Calculated properties

formula & system & method & remark & result \\
\hline
bare Ru(0001) & reaction [C2H3O2]* + Ru(tmm)(CO)3 → [C2H3O2]Ru(tmm)(CO)2* + CO (Ru(tmm)(CO)3 = tricarbonyl(trimethylenemethane)ruthenium) at a full inhibitor layer of acetic acid (bound by AcOH → C2H3O2* + ½ H2; 7.6 per nm²), 1.57 nm² cell & optB88-vdW//r²SCAN+rVV10 & not checked against measurements & ΔE_rxn (separated reactants → adsorbed products) 1.19 eV; overall energy change of reaction from isolated reactants to isolated products 1.37 eV \\
the reaction MoH2* → MoH* + H* on Mo(321) & - & r²SCAN+rVV10//rev-vdW-DF2 & this method puts whole depositions too far uphill & ΔE of reaction with adsorbates at infinite separation -0.15 eV \\